Relaxed structures from a DFT study of these cases:
- Mg on Ga's site with added H near the interface of Si3N4 on the polar faces of GaN
- Mg on Ga's site near the interface of Si3N4 on the polar faces of GaN

They can include metastable forms and reference structures, such as a clean host or a free molecule. Learned potentials proposed many of the starting structures, and made any amorphous part.

A periodic cell (Ga74H21MgN146Si50, net moment 1 μB), relaxed in HSE06:
292
Lattice="11.4786 0 0 -0.4415 11.4701 0 -0.2932 -0.2245 23.9293" pbc="T T T"
H 7.23 10.306 0.006
N 10.169 1.23 0.434
N 0.033 6.637 0.53
N 9.182 4.409 0.674
N 6.991 1.968 0.796
N 3.841 2.72 0.831
N 0.758 3.581 0.828
N 6.132 4.987 0.75
N 2.177 8.861 0.802
N 10.535 9.639 0.763
N 4.303 11.091 0.769
N 3.063 5.778 0.856
N 8.306 7.364 0.913
N 5.264 8.082 0.884
N 1.681 0.46 1.018
N 7.417 10.404 0.991
Ga 8.725 2.516 1.259
Ga 9.223 10.974 1.318
Ga 0.319 1.768 1.399
Ga 5.707 3.19 1.412
Ga 10.943 4.896 1.414
Ga 4.755 6.265 1.418
Ga 1.786 7.023 1.361
Ga 10.127 7.837 1.363
Ga 0.823 10.096 1.396
Ga 6.549 0.276 1.455
Ga 3.478 0.936 1.488
Ga 2.585 4.098 1.47
Ga 7.846 5.57 1.452
Ga 3.927 9.335 1.495
Ga 6.999 8.617 1.556
N 0.359 1.742 3.334
N 8.799 2.512 3.263
N 10.967 4.832 3.322
N 1.699 7.101 3.329
N 10.111 7.856 3.31
N 0.826 10.146 3.325
N 9.216 10.951 3.278
N 6.532 0.204 3.397
N 3.474 0.954 3.404
N 5.655 3.265 3.363
N 2.57 4.008 3.402
N 7.875 5.55 3.361
N 4.818 6.322 3.378
N 6.998 8.624 3.447
N 3.91 9.372 3.404
Ga 1.685 0.458 4.021
Ga 10.079 1.238 4.006
Ga 7.014 2.003 3.97
Ga 3.906 2.753 4.042
Ga 0.804 3.529 4.014
Ga 9.211 4.281 3.988
Ga 6.109 5.038 4.029
Ga 3.028 5.819 3.993
Ga -0.043 6.6 4.033
Ga 8.341 7.338 4.035
Ga 2.128 8.862 4.026
Ga 10.525 9.664 3.993
Ga 7.457 10.427 4.015
Ga 5.235 8.087 4.066
Ga 4.354 11.154 4.07
N 7.008 1.99 5.931
N 9.215 4.282 5.93
N 3.041 5.804 5.945
N -0.002 6.524 5.931
N 8.262 7.326 5.93
N 10.551 9.739 5.897
N 1.705 0.469 5.963
N 10.088 1.247 5.953
N 3.905 2.744 5.978
N 0.817 3.494 5.953
N 6.109 5.021 5.961
N 5.209 8.106 5.99
N 2.125 8.881 5.961
N 7.454 10.419 5.956
N 4.345 11.164 6
Ga 6.567 0.208 6.605
Ga 3.454 0.972 6.633
Ga 0.379 1.73 6.63
Ga 8.763 2.51 6.591
Ga 5.675 3.246 6.599
Ga 2.578 4.03 6.602
Ga 10.992 4.799 6.586
Ga 7.88 5.571 6.563
Ga 4.793 6.303 6.602
Ga 1.706 7.075 6.588
Mg 10.105 7.881 6.596
Ga 7.005 8.614 6.575
Ga 3.885 9.372 6.617
Ga 0.793 10.156 6.62
Ga 9.229 10.915 6.605
N 8.759 2.503 8.541
N 5.669 3.239 8.547
N 10.996 4.793 8.544
N 7.881 5.569 8.505
N 4.792 6.291 8.548
N 1.722 7.09 8.535
N 6.995 8.631 8.524
N 6.549 0.198 8.563
N 3.45 0.971 8.582
N 0.392 1.73 8.598
N 2.58 4.021 8.558
N 10.114 7.918 8.638
N 3.891 9.36 8.554
N 0.82 10.156 8.593
N 9.216 10.918 8.57
Ga 9.209 4.31 9.128
Ga -0.063 6.618 9.143
Ga 8.352 7.365 9.126
Ga 5.239 8.085 9.141
Ga 10.086 1.23 9.194
Ga 6.996 1.981 9.19
Ga 3.899 2.755 9.218
Ga 0.832 3.521 9.238
Ga 6.135 5.022 9.158
Ga 3.014 5.806 9.198
Ga 2.129 8.86 9.219
Ga 7.449 10.396 9.185
Ga 4.322 11.141 9.178
Ga 1.708 0.443 9.283
Ga 10.544 9.671 9.287
N 10.066 1.245 11.137
N 9.2 4.338 11.057
N 6.143 4.98 11.111
N 3.009 5.801 11.147
N -0.05 6.625 11.074
N 8.333 7.372 11.053
N 5.245 8.045 11.082
N 4.282 11.09 11.116
N 6.995 1.96 11.159
N 3.898 2.756 11.174
N 0.832 3.526 11.237
N 2.144 8.832 11.182
N 7.432 10.393 11.161
N 1.724 0.428 11.267
N 10.557 9.749 11.338
Ga 6.481 0.153 11.715
Ga 8.776 2.564 11.698
Ga 10.963 4.864 11.653
Ga 7.872 5.62 11.718
Ga 4.801 6.247 11.706
Ga 10.091 7.893 11.72
Ga 6.998 8.584 11.708
Ga 3.929 9.277 11.745
Ga 0.356 1.712 11.845
Ga 5.669 3.216 11.771
Ga 1.676 7.049 11.818
Ga 3.496 0.962 11.858
Ga 2.606 4.053 11.919
Ga 9.133 10.999 11.859
Ga 0.926 10.104 12.005
H 3.774 1.121 13.45
H 0.219 1.52 13.391
N 6.106 -0.001 13.551
N 8.943 2.944 13.555
N 10.796 5.188 13.592
N 8.081 5.764 13.639
N 5.015 6.085 13.606
N 9.993 7.805 13.628
N 6.98 8.271 13.603
N 1.399 7.123 13.746
N 4.057 8.664 13.747
N 2.949 4.266 13.803
N 9.02 -0.002 13.945
N 5.575 3.122 13.874
H -0.017 4.526 14.011
N 1.572 9.808 13.966
H 6.544 3.372 14.094
Si 9.154 4.565 14.08
Si 8.4 7.404 14.145
H 4.265 9.599 14.125
Si 5.493 7.594 14.193
Si -0.223 6.827 14.258
Si 4.552 4.634 14.358
H 0.452 2.649 14.461
Si 2.382 8.329 14.481
H 9.318 10.97 14.486
Si 5.596 1.326 14.573
Si 6.956 11.175 14.623
Si 8.832 1.71 14.715
N 0.557 3.385 15.163
N 7.251 1.368 15.289
Si 2.177 3.9 15.271
Si 0.9 10.588 15.255
N 1.523 0.795 15.514
N 9.208 4.316 15.748
N 10.677 10.638 15.679
N 4.655 0.455 15.906
N 10.099 1.828 15.913
N 3.366 2.731 15.853
N 5.692 7.635 15.908
N 8.467 7.846 15.857
N 6.587 10.166 15.929
N -0.391 6.775 16.014
N 4.701 4.82 16.094
Si 10.615 3.45 16.17
N 2.805 8.032 16.176
Si -0.098 0.797 16.276
Si 3.023 1.168 16.282
H 9.052 5.106 16.357
N 1.949 5.242 16.407
Si 7.036 8.577 16.431
Si 9.805 7.572 16.892
Si 4.378 7.919 16.901
N 1.29 10.022 16.9
Si 5.27 10.856 16.912
Si 4.531 3.329 16.983
H 6.402 2.031 17.057
Si 0.491 5.741 17.149
Si 3.444 5.383 17.204
Si -0.362 10.189 17.295
N 4.247 9.568 17.528
N 11.069 4.202 17.615
Si 2.514 9.154 17.592
N 5.684 2.34 17.719
H 6.809 6.043 17.845
N 2.589 1.345 17.93
N 10.304 8.904 17.934
N -0.144 0.305 18.003
N 9.402 6.423 18.089
N 4.062 6.688 18.103
N 7.084 8.758 18.149
N 6.846 0.109 18.173
N 3.5 3.993 18.209
H 2.029 0.609 18.33
H 8.753 2.134 18.648
N 0.605 6.736 18.586
Si 7.932 5.985 18.795
Si 2.676 2.718 18.94
Si 7.368 10.349 18.87
Si 10.063 3.882 19.047
Si 5.908 1.266 19.147
N 9.648 2.199 19.123
N 8.357 4.42 19.339
N 2.115 8.834 19.332
Si 10.362 0.674 19.41
Si 10.57 6.503 19.37
N 8.977 10.661 19.497
Si 10.11 9.286 19.63
Si 6.504 8.115 19.71
Si 4.277 6.268 19.818
Si 1.605 7.254 19.93
N 4.982 -0.076 19.957
N 1.31 3.019 19.984
N 3.811 2.282 20.129
N 10.933 4.968 20.076
N 5.428 4.896 20.177
N 7.501 6.853 20.247
N 2.565 5.851 20.27
N 9.902 7.764 20.314
N 4.898 7.917 20.268
N 6.641 9.744 20.312
N 6.396 2.472 20.361
Si 7.11 4.039 20.432
N 2.139 0.306 20.508
Si 1.128 4.652 20.607
N -0.024 9.878 20.583
Si 1.721 10.049 20.566
Si 4.897 3.355 20.749
Si 3.773 0.72 20.796
Si 4.788 9.729 20.793
Si 1.127 1.586 21.048
N 10.988 0.923 21.134
H -0.382 10.696 21.088
N 0.7 7.351 21.547
Si 8.697 7.365 21.461
H 0.149 8.207 21.494
N 3.144 9.879 21.667
Si 7.271 10.084 21.905
N 8.371 0.274 22.152
N 7.36 4.297 22.169
N 0.779 4.814 22.319
N 8.213 8.739 22.314
N 4.514 3.625 22.408
N 9.548 6.017 22.354
N 5.539 10.138 22.396
H 7.568 0.812 22.495
N 4.061 0.924 22.478
Si 9.803 1.256 22.488
N 10.117 3.026 22.518
N 1.652 2.246 22.57
H 5.482 6.114 22.551
Si -0.165 6.224 22.637
Si 8.964 4.394 22.831
Si 5.784 4.72 22.931
Si 4.065 10.819 22.945
Si 3.434 2.402 23.039
Si 0.366 3.343 23.035
H 1.946 8.62 23.712
H 10.147 9.377 23.676
H 7.967 7.3 23.835
H 5.007 7.907 23.796

A periodic cell (Ga74H22MgN146Si50), relaxed in r2SCAN:
293
Lattice="11.4786 0 0 -0.4415 11.4701 0 -0.2932 -0.2245 23.9293" pbc="T T T"
H 7.179 10.3 0.003
N 10.157 1.234 0.422
N 0.033 6.624 0.528
N 9.182 4.402 0.677
N 6.991 1.966 0.789
N 3.84 2.716 0.828
N 0.762 3.568 0.825
N 6.131 4.977 0.756
N 3.067 5.764 0.838
N 2.166 8.857 0.833
N 10.541 9.633 0.788
N 4.306 11.093 0.768
N 1.682 0.43 0.891
N 8.298 7.349 0.907
N 5.268 8.069 0.871
N 7.401 10.401 0.983
Ga 8.732 2.503 1.249
Ga 0.386 1.692 1.339
Ga 1.788 7.01 1.332
Ga 10.127 7.823 1.328
Ga 9.212 10.977 1.273
Ga 6.531 0.277 1.448
Ga 3.392 0.907 1.432
Ga 5.693 3.173 1.405
Ga 10.947 4.871 1.413
Ga 4.754 6.256 1.408
Ga 0.84 10.175 1.398
Ga 2.583 4.083 1.459
Ga 7.844 5.557 1.453
Ga 7 8.612 1.545
Ga 3.934 9.336 1.461
N 9.192 10.959 3.248
N 0.333 1.765 3.312
N 8.791 2.508 3.264
N 10.961 4.829 3.326
N 1.697 7.059 3.308
N 10.096 7.824 3.283
N 6.529 0.203 3.398
N 3.501 0.961 3.379
N 5.656 3.263 3.364
N 2.568 3.996 3.402
N 7.87 5.541 3.365
N 4.816 6.316 3.377
N 7.003 8.619 3.442
N 3.937 9.367 3.378
N 0.821 10.121 3.42
Ga 1.699 0.53 3.883
Ga 2.183 8.798 3.932
Ga 10.447 9.633 3.895
Ga 10.08 1.24 3.987
Ga 7.012 2.001 3.963
Ga 3.911 2.744 4.03
Ga 0.795 3.524 4.002
Ga 9.208 4.272 3.984
Ga 6.106 5.031 4.023
Ga 3.031 5.795 3.986
Ga -0.049 6.592 4.022
Ga 8.333 7.323 4.03
Ga 7.446 10.429 4.003
Ga 5.244 8.079 4.056
Ga 4.347 11.158 4.051
N 10.492 9.713 5.837
N 1.711 0.508 5.898
N 7.006 1.987 5.933
N 9.214 4.278 5.933
N 3.038 5.8 5.947
N -0.008 6.529 5.929
N 8.263 7.323 5.931
N 2.159 8.845 5.907
Ga 0.807 10.156 5.913
N 10.088 1.238 5.953
N 3.902 2.739 5.98
N 0.814 3.492 5.956
N 6.106 5.019 5.962
N 5.207 8.104 5.988
N 7.452 10.417 5.956
N 4.337 11.16 5.996
Ga 6.563 0.207 6.599
Ga 3.454 0.968 6.627
Ga 0.372 1.729 6.625
Ga 8.762 2.506 6.588
Ga 5.673 3.244 6.596
Ga 2.576 4.024 6.599
Ga 10.989 4.798 6.583
Ga 7.877 5.566 6.559
Ga 4.792 6.3 6.599
Ga 1.7 7.062 6.587
Mg 10.101 7.876 6.605
Ga 7.004 8.611 6.571
Ga 3.893 9.375 6.615
Ga 9.221 10.92 6.607
H 0.706 10.207 7.889
N 8.761 2.5 8.543
N 5.668 3.24 8.548
N 10.994 4.802 8.546
N 7.88 5.571 8.504
N 4.789 6.294 8.549
N 1.719 7.098 8.537
N 6.993 8.632 8.523
N 6.54 0.198 8.563
N 3.436 0.97 8.586
N 0.394 1.727 8.606
N 2.577 4.021 8.562
N 10.113 7.935 8.648
N 3.881 9.362 8.555
N 9.219 10.914 8.578
N 0.808 10.165 8.895
Ga 9.206 4.311 9.129
Ga 8.347 7.362 9.13
Ga 5.24 8.087 9.145
Ga 10.084 1.23 9.208
Ga 6.995 1.983 9.191
Ga 3.903 2.761 9.222
Ga 0.826 3.53 9.244
Ga 6.134 5.025 9.158
Ga 3.014 5.803 9.2
Ga -0.067 6.624 9.154
Ga 7.44 10.399 9.188
Ga 4.314 11.145 9.186
Ga 2.169 8.821 9.286
Ga 1.722 0.517 9.38
Ga 10.468 9.66 9.398
N 10.063 1.244 11.149
N 9.198 4.343 11.057
N 6.141 4.988 11.11
N 3.007 5.802 11.148
N -0.048 6.633 11.084
N 8.335 7.375 11.056
N 5.242 8.054 11.084
N 4.272 11.098 11.125
N 6.992 1.962 11.159
N 3.899 2.76 11.18
N 0.827 3.527 11.247
N 2.154 8.828 11.227
N 7.432 10.396 11.161
N 1.727 0.453 11.345
N 10.538 9.754 11.403
Ga 6.48 0.155 11.716
Ga 8.772 2.57 11.702
Ga 10.96 4.87 11.662
Ga 7.868 5.624 11.724
Ga 4.798 6.255 11.707
Ga 6.998 8.589 11.714
Ga 5.674 3.225 11.78
Ga 1.679 7.04 11.844
Ga 10.087 7.886 11.752
Ga 3.94 9.287 11.782
Ga 3.511 0.978 11.894
Ga 0.336 1.729 11.891
Ga 2.602 4.055 11.927
Ga 9.114 11.011 11.913
Ga 0.927 10.104 12.052
H 0.157 1.54 13.422
N 6.102 -0.027 13.544
H 3.852 1.153 13.481
N 8.937 2.947 13.557
N 10.791 5.19 13.598
N 8.075 5.768 13.644
N 5.007 6.1 13.604
N 9.997 7.805 13.649
N 6.983 8.278 13.605
N 2.949 4.266 13.802
N 1.404 7.115 13.763
N 4.062 8.677 13.764
N 9.02 -0.011 13.946
N 5.581 3.136 13.862
H -0.019 4.523 14.014
N 1.575 9.806 13.978
H 6.551 3.379 14.093
Si 9.145 4.566 14.091
Si 8.399 7.41 14.159
Si 5.497 7.603 14.204
H 4.266 9.61 14.154
Si -0.219 6.824 14.279
Si 4.558 4.642 14.355
H 0.443 2.653 14.461
Si 2.386 8.325 14.498
H 9.318 10.962 14.496
Si 5.567 1.311 14.554
Si 6.951 11.167 14.624
Si 8.82 1.712 14.719
N 0.551 3.389 15.164
N 7.236 1.365 15.273
Si 2.175 3.896 15.272
Si 0.895 10.589 15.264
N 1.516 0.798 15.504
N 10.669 10.634 15.683
N 3.368 2.725 15.848
N 9.199 4.319 15.758
N 4.646 0.437 15.903
N 10.087 1.828 15.914
N 5.693 7.635 15.915
N 8.468 7.849 15.865
N 6.585 10.162 15.931
N -0.387 6.778 16.026
N 4.71 4.821 16.087
Si 10.61 3.451 16.181
N 2.803 8.032 16.185
Si -0.109 0.797 16.281
Si 3.017 1.164 16.281
H 9.042 5.111 16.368
N 1.955 5.245 16.402
Si 7.037 8.577 16.446
Si 9.806 7.576 16.904
Si 4.377 7.917 16.911
N 1.289 10.024 16.906
Si 5.268 10.853 16.92
Si 4.54 3.328 16.978
H 6.417 2.04 17.052
Si 3.452 5.383 17.204
Si 0.503 5.741 17.159
Si -0.365 10.191 17.305
N 4.25 9.566 17.54
N 11.073 4.199 17.62
Si 2.512 9.159 17.609
N 5.696 2.345 17.714
H 6.812 6.037 17.841
N 2.589 1.341 17.928
N 10.305 8.907 17.946
N -0.146 0.31 18.005
N 9.398 6.426 18.095
N 4.068 6.684 18.106
N 6.858 0.109 18.172
N 3.5 3.989 18.197
N 7.088 8.756 18.157
H 2.04 0.602 18.341
H 8.745 2.13 18.64
N 0.608 6.737 18.594
Si 7.927 5.982 18.798
Si 2.67 2.721 18.932
Si 7.375 10.35 18.88
Si 5.92 1.264 19.147
N 9.639 2.196 19.122
Si 10.061 3.877 19.055
N 8.355 4.416 19.337
N 2.109 8.84 19.342
Si 10.36 0.677 19.418
Si 10.568 6.502 19.376
N 8.98 10.662 19.506
Si 10.113 9.287 19.649
Si 6.505 8.116 19.722
Si 4.28 6.266 19.827
N 4.978 -0.073 19.949
Si 1.608 7.258 19.945
N 1.296 3.018 19.961
N 3.808 2.293 20.121
N 10.928 4.968 20.079
N 5.432 4.893 20.164
N 2.569 5.849 20.274
N 7.5 6.852 20.252
N 9.904 7.762 20.321
N 4.897 7.914 20.276
N 6.641 9.746 20.317
N 6.399 2.464 20.365
Si 7.116 4.026 20.435
N 2.142 0.31 20.507
Si 1.127 4.645 20.608
N -0.026 9.881 20.604
Si 1.719 10.055 20.586
Si 4.895 3.36 20.749
Si 3.776 0.733 20.791
Si 4.784 9.729 20.801
Si 1.13 1.59 21.049
N 10.989 0.929 21.131
H -0.386 10.698 21.115
Si 8.697 7.367 21.471
H 0.168 8.226 21.522
N 0.708 7.361 21.564
N 3.141 9.87 21.678
Si 7.266 10.092 21.913
N 8.362 0.286 22.135
N 7.363 4.292 22.171
N 0.779 4.824 22.316
N 8.213 8.745 22.318
N 4.516 3.634 22.406
N 9.546 6.02 22.358
N 5.535 10.143 22.401
H 7.56 0.824 22.487
N 4.077 0.936 22.468
Si 9.8 1.26 22.486
N 1.673 2.289 22.536
N 10.121 3.033 22.509
H 5.498 6.116 22.556
Si -0.163 6.229 22.641
Si 8.968 4.391 22.831
Si 5.786 4.718 22.937
Si 4.057 10.826 22.95
Si 3.429 2.406 23.037
Si 0.38 3.349 23.034
H 1.915 8.648 23.739
H 10.207 9.394 23.694
H 7.943 7.275 23.826
H 5.018 7.887 23.78

A periodic cell (Ga74H22MgN146Si50), relaxed in r2SCAN:
293
Lattice="11.4786 0 0 -0.4415 11.4701 0 -0.2932 -0.2245 23.9293" pbc="T T T"
H 7.284 10.331 0.023
N 10.162 1.22 0.451
N 0.032 6.62 0.546
N 9.181 4.393 0.677
N 6.992 1.958 0.789
N 3.837 2.705 0.836
N 0.766 3.554 0.831
N 6.128 4.973 0.755
N 3.061 5.767 0.848
N 2.162 8.855 0.836
N 10.536 9.622 0.811
N 4.303 11.085 0.781
N 1.684 0.415 0.856
N 8.306 7.348 0.929
N 5.259 8.074 0.88
N 7.427 10.407 1.018
Ga 8.735 2.491 1.247
Ga 9.239 10.967 1.339
Ga 6.527 0.27 1.447
Ga 0.405 1.671 1.359
Ga 5.691 3.164 1.402
Ga 10.949 4.857 1.408
Ga 7.842 5.548 1.446
Ga 4.753 6.256 1.406
Ga 1.791 7.021 1.355
Ga 10.134 7.821 1.367
Ga 0.837 10.171 1.409
Ga 3.374 0.894 1.453
Ga 2.585 4.081 1.46
Ga 6.993 8.613 1.539
Ga 3.915 9.333 1.491
N 0.357 1.731 3.335
N 8.793 2.494 3.264
N 10.966 4.805 3.319
N 1.707 7.085 3.333
N 10.099 7.816 3.342
N 9.227 10.921 3.333
N 6.53 0.194 3.4
N 3.471 0.941 3.403
N 5.651 3.249 3.36
N 2.572 3.998 3.402
N 7.866 5.525 3.358
N 4.819 6.313 3.375
N 6.988 8.617 3.439
N 3.903 9.362 3.409
N 0.794 10.11 3.399
Ga 1.682 0.449 3.99
Ga 10.093 1.243 3.991
Ga 7.01 1.992 3.96
Ga 3.901 2.729 4.025
Ga 0.808 3.498 3.995
Ga 9.21 4.263 3.975
Ga 6.097 5.018 4.014
Ga 3.032 5.802 3.984
Ga -0.021 6.557 4.007
Ga 8.305 7.311 4.007
Ga 2.123 8.848 4.026
Ga 10.514 9.605 3.975
Ga 7.444 10.419 4.006
Ga 5.225 8.08 4.055
Ga 4.341 11.153 4.056
N 7.009 1.987 5.932
N 0.835 3.474 5.948
N 9.219 4.29 5.927
N 3.051 5.798 5.945
N 0.046 6.466 5.907
N 8.211 7.302 5.905
N 1.713 0.479 5.96
N 10.094 1.278 5.952
N 3.908 2.742 5.974
N 6.096 5.007 5.953
N 5.211 8.102 5.987
N 2.133 8.871 5.974
N 10.557 9.778 6.011
N 7.447 10.419 5.958
N 4.34 11.159 6
Ga 6.55 0.212 6.603
Ga 3.464 0.981 6.628
Ga 0.393 1.729 6.637
Ga 8.754 2.528 6.589
Ga 5.669 3.237 6.596
Ga 2.588 4.026 6.597
Ga 11.014 4.749 6.581
Ga 7.847 5.541 6.554
Ga 4.796 6.299 6.598
Ga 1.726 7.064 6.592
Mg 10.046 7.576 6.554
Ga 6.995 8.615 6.575
Ga 3.899 9.368 6.617
Ga 0.906 10.201 6.647
Ga 9.149 11.031 6.623
H 10.375 9.301 6.903
N 8.762 2.51 8.541
N 5.673 3.244 8.547
N 11 4.8 8.539
N 7.887 5.578 8.497
N 4.798 6.294 8.547
N 1.729 7.094 8.537
N 6.998 8.638 8.521
N 6.55 0.203 8.563
N 3.453 0.976 8.583
N 0.395 1.734 8.606
N 2.584 4.024 8.558
N 10.123 7.945 8.566
N 3.897 9.364 8.556
N 0.831 10.165 8.606
N 9.215 10.931 8.574
Ga 9.212 4.317 9.127
Ga -0.054 6.628 9.135
Ga 8.355 7.378 9.117
Ga 5.241 8.087 9.144
Ga 10.091 1.245 9.209
Ga 6.997 1.987 9.193
Ga 3.904 2.76 9.223
Ga 0.839 3.527 9.246
Ga 6.139 5.027 9.16
Ga 3.021 5.806 9.2
Ga 2.142 8.86 9.231
Ga 7.445 10.403 9.192
Ga 4.323 11.147 9.182
Ga 1.717 0.457 9.302
Ga 10.551 9.689 9.312
N 8.347 7.382 11.039
N 10.069 1.251 11.145
N 9.204 4.347 11.052
N 6.148 4.989 11.11
N 3.012 5.806 11.146
N -0.051 6.639 11.061
N 5.25 8.052 11.08
N 4.282 11.098 11.117
N 6.998 1.965 11.16
N 3.902 2.763 11.177
N 0.834 3.533 11.243
N 2.15 8.838 11.187
N 7.436 10.399 11.159
N 1.727 0.437 11.282
N 10.561 9.756 11.336
Ga 6.483 0.158 11.717
Ga 8.777 2.573 11.701
Ga 10.966 4.875 11.654
Ga 7.877 5.63 11.716
Ga 4.803 6.255 11.707
Ga 10.097 7.901 11.73
Ga 7.003 8.59 11.706
Ga 5.675 3.224 11.779
Ga 1.68 7.053 11.819
Ga 3.937 9.286 11.756
Ga 3.501 0.972 11.87
Ga 0.356 1.72 11.862
Ga 2.608 4.058 11.927
Ga 9.13 11.008 11.88
Ga 0.936 10.109 12.022
H 0.207 1.524 13.398
N 6.106 -0.017 13.547
H 3.796 1.129 13.454
N 8.946 2.95 13.554
N 10.796 5.198 13.588
N 8.085 5.776 13.634
N 5.016 6.099 13.603
N 10.002 7.819 13.631
N 6.987 8.281 13.596
N 1.407 7.122 13.743
N 4.063 8.677 13.748
N 2.955 4.27 13.801
N 9.028 -0.011 13.936
N 5.583 3.132 13.866
H -0.012 4.533 14.004
N 1.574 9.81 13.965
H 6.555 3.378 14.092
Si 9.152 4.572 14.084
Si 8.406 7.418 14.149
H 4.267 9.614 14.131
Si 5.5 7.606 14.197
Si -0.214 6.834 14.266
Si 4.561 4.644 14.357
H 0.448 2.653 14.451
Si 2.389 8.329 14.485
H 9.326 10.962 14.485
Si 5.59 1.317 14.568
Si 6.96 11.166 14.62
Si 8.832 1.71 14.712
N 0.553 3.392 15.153
N 7.252 1.365 15.276
Si 2.177 3.896 15.267
Si 0.895 10.588 15.257
N 1.519 0.796 15.506
N 10.67 10.633 15.681
N 3.368 2.726 15.847
N 9.206 4.323 15.751
N 4.654 0.442 15.902
N 10.095 1.828 15.91
N 5.696 7.638 15.908
N 8.473 7.852 15.858
N 6.591 10.163 15.928
N -0.384 6.781 16.017
N 4.712 4.82 16.089
Si 10.615 3.451 16.173
N 2.807 8.031 16.173
Si -0.105 0.795 16.283
Si 3.02 1.164 16.279
H 9.049 5.112 16.364
N 1.956 5.244 16.399
Si 7.041 8.577 16.443
Si 9.808 7.575 16.9
Si 4.378 7.915 16.904
N 1.29 10.018 16.9
Si 5.272 10.852 16.919
Si 4.54 3.327 16.98
H 6.422 2.044 17.061
Si 3.45 5.38 17.203
Si 0.503 5.742 17.154
Si -0.363 10.187 17.302
N 4.251 9.565 17.534
N 11.076 4.197 17.615
Si 2.513 9.155 17.605
N 5.696 2.345 17.718
H 6.812 6.033 17.837
N 2.592 1.338 17.927
N 10.306 8.904 17.944
N -0.145 0.305 18.006
N 9.399 6.423 18.089
N 4.067 6.684 18.103
N 6.857 0.106 18.174
N 3.498 3.987 18.198
N 7.089 8.753 18.155
H 2.047 0.596 18.34
N 0.607 6.734 18.592
H 8.745 2.124 18.652
Si 7.928 5.977 18.794
Si 2.671 2.716 18.935
Si 7.374 10.346 18.883
N 9.643 2.191 19.124
Si 10.063 3.872 19.051
Si 5.916 1.259 19.15
N 8.355 4.411 19.333
N 2.11 8.835 19.339
Si 10.363 0.67 19.421
Si 10.568 6.497 19.374
N 8.981 10.657 19.507
Si 10.113 9.282 19.648
Si 6.504 8.11 19.72
Si 4.279 6.262 19.826
Si 1.607 7.253 19.945
N 4.979 -0.081 19.953
N 1.298 3.012 19.964
N 3.812 2.284 20.12
N 10.928 4.962 20.077
N 5.429 4.886 20.166
N 7.5 6.845 20.249
N 2.567 5.845 20.274
N 9.901 7.756 20.321
N 4.897 7.908 20.275
N 6.642 9.739 20.32
N 6.401 2.458 20.367
Si 7.116 4.022 20.433
N 2.144 0.304 20.508
Si 1.125 4.639 20.613
N -0.026 9.873 20.603
Si 1.72 10.049 20.586
Si 3.777 0.725 20.795
Si 4.896 3.352 20.753
Si 4.782 9.721 20.806
N 10.99 0.92 21.137
Si 1.131 1.582 21.053
H -0.385 10.687 21.118
Si 8.695 7.357 21.472
H 0.166 8.218 21.525
N 0.706 7.354 21.566
N 3.139 9.862 21.68
Si 7.26 10.077 21.919
N 8.365 0.268 22.151
N 7.363 4.288 22.17
N 0.773 4.815 22.323
N 8.207 8.73 22.326
N 4.516 3.624 22.41
N 9.547 6.011 22.363
N 5.531 10.132 22.408
H 7.565 0.809 22.502
N 4.079 0.926 22.472
Si 9.805 1.242 22.501
N 1.676 2.283 22.537
N 10.122 3.017 22.519
H 5.496 6.11 22.556
Si -0.163 6.224 22.651
Si 8.969 4.38 22.832
Si 5.785 4.712 22.936
Si 3.429 2.393 23.044
Si 0.382 3.336 23.04
Si 4.053 10.815 22.96
H 1.918 8.647 23.743
H 10.173 9.382 23.718
H 7.975 7.28 23.847
H 4.995 7.905 23.789
